Within r²SCAN, intermetallic YMg$_{4}$Rh$_{5}$ (P4/mmm, tetragonal) is found to have a width of the energy range where the principal components of Re ε differ in sign of 0.00 eV and an interband ε$_{2}$ averaged over 800–2500 nm of 26. Within r²SCAN, iron diantimonide (I4/mcm, tetragonal) is found to have a width of the energy range where the principal components of Re ε differ in sign of 0.00 eV and an interband ε$_{2}$ averaged over 800–2500 nm of 52.